Calculated properties

Compound & Symmetry & Theory & ΔE_mix vs. F-43m ZnTe and F-43m MgTe [meV/atom] \\
\hline
ZnMgTe2 & P-4m2, No. 115 & r2SCAN & 19.05 \\